r2SCAN run on Ta4As5P3 (P1) finished: mass per unit volume = 9.560 g cm⁻³, mean nearest-neighbor separation = 2.526 angstrom, a-axis length = 4.897 angstrom, cell length b = 6.756 angstrom, c = 6.916 angstrom, mean bond length at the As site for 5-fold coordination = 2.674 angstrom
PBEsol run on MgPt5P (No. 123) finished: ab-plane electron-phonon resistivity at 300 K = 14.85 uOhm cm, ρc (phonon-limited, 300 K) = 14.87 uOhm cm, electron-phonon coupling parameter = 0.237, electronic MFP λe (T = 300 K) = 12.11 nm
r2SCAN run on ordered Ba0.25Sr0.5Ca0.25Te (No. 10), +0.5% biaxial strain in the (100) plane finished: a-axis length = 8.208 angstrom, cell length b = 4.780 angstrom, c = 8.284 angstrom, mass per unit volume = 4.681 g cm⁻³, mean nearest-neighbor separation = 3.340 angstrom, shortest Te–neighbor distance in the first coordination shell = 3.311 angstrom
MACE-MPA-0 (machine-learned potential) run on ZrPt3B (No. 221) (remark: without LO-TO splitting) finished: highest Γ-point phonon frequency = 488 cm^-1
r2SCAN run on FePdCu2 (No. 99), -1% uniaxial strain along [100] finished: near-Fermi-level density of states (DOS, window half-width ≈ 0.2 eV) = 0.504 states/eV per atom, Fermi velocity averaged over the Fermi surface = 5.022 10⁵ m/s, spin polarisation of the electronic states near the Fermi level = -40.53 %, largest on-site spin moment = 3.180 μ_B, energy difference ΔE with respect to the unstrained lattice = 0.567 meV per atom, σ (uniaxial, tension positive) = -1.459 GPa
rSCAN run on ordered Mg0.75Zn0.25S0.5Te0.5 (No. 25) (remark: doubtful) finished: hole eff. mass (directional harmonic avg.) = 0.753 m_e
optPBE-vdW run on BaSeBr (No. 71) finished: ΔEf = -2.03 eV per atom
PBEsol run on ordered ZrTa0.5Nb0.5Ge (No. 71) finished: Debye temperature from elastic constants = 340.6 K
PBEsol run on Rb2K3NaF6 (No. 5) finished: average high-frequency dielectric constant = 2.022, n∞ (orientational average) = 1.422
DD-r2SCANH run on KTaAs2 (No. 122), +0.8% biaxial strain in the (001) plane finished: calculated Eg = 1.09 eV
r2SCAN run on Ga2Al3P2Bi3 (No. 160) finished: softest optical mode frequency at q = 0 (negative if unstable) = 27.52 cm^-1, isotropic average of the lattice thermal conductivity tensor at 300 K = 12.42 W/mK, basal-plane (⊥ c) lattice thermal conductivity at T = 300 K = 14.77 W/mK, average lattice thermal conductivity of the isotopically pure crystal at 300 K = 12.47 W/mK
r2SCAN run on rhodium dioxide (No. 166) finished: near-Fermi-level density of states (DOS, window half-width ≈ 0.4 eV) = 0.785 states/eV per atom